Computed values

- Cs₂RbCaF₅ in Immm, no. 71: DFT (r2SCAN) effective mass of holes in the b direction 4.5 m_0, hole effective mass along c 8.2 m_0, hole effective mass along a 21 m_0
- LiGeF5 in C2/c: DFT (r2SCAN) effective mass of holes at an angle of 7° to [101] 8.1 m_0, effective mass of holes in the b direction 11 m_0, effective mass of holes at an angle of 11° to [10−1] 43 m_0
- Ac3Ta2O2N5 in I4/mmm: DFT (r2SCAN) hole effective mass m_h* in the (001) plane 0.70 m_0
- (NH₄)₂In₂B₂P₄O₁₆(OH)₂ in P-1, no. 2: DFT (r2SCAN) hole effective mass at 16° from the a axis 4.3 m_0, effective mass of holes at an angle of 12° to [01−1] 5.1 m_0, effective mass of holes at an angle of 12° to [011] 43 m_0
- KSbBr₆ in P4₂/m, no. 84: r²SCAN+rVV10 hole effective mass m_h* in the (001) plane 6.3 m_0, hole effective mass along c 1.9 m_0
- Na₂CaZrSe₄ in P2/m, no. 10: r²SCAN+rVV10 effective mass of holes in the b direction 0.26 m_0, hole effective mass at 4° from the a axis 0.86 m_0, effective mass of holes at 4° to the ab-plane normal 5.5 m_0
- AgPO₃ in P2₁/c, no. 14: DFT (r2SCAN) hole effective mass at 11° from the a axis 1.6 m_0, effective mass of holes at 11° to the ab-plane normal 11 m_0, effective mass of holes in the b direction 39 m_0
- (C₄H₄N₂)(C₂I₂F₄) in P-1, no. 2: r²SCAN+rVV10 effective mass of holes at an angle of 4° to [11−1] 0.57 m_0, effective mass of holes at an angle of 7° to [1−10] 11 m_0, effective mass of holes at an angle of 8° to [111] 20 m_0
- Sr₄SbPO in I4mm, no. 107: r²SCAN+rVV10 hole effective mass m_h* in the (001) plane 0.34 m_0, hole effective mass along c 37 m_0
- skutterudite Co₂Sn₃Se₃: DFT (r2SCAN) hole effective mass m_h* in the (001) plane 0.26 m_0, hole effective mass along c 0.23 m_0
- LaGaSe2 in P21/m: r²SCAN+rVV10 effective mass of holes in the b direction 0.20 m_0, hole effective mass along a 0.24 m_0, hole effective mass along c 1.4 m_0
- Na₂AgYBr₆ in R3, no. 146: r²SCAN+rVV10 hole effective mass m_h* in the (001) plane 4.5 m_0, hole effective mass along c 3.5 m_0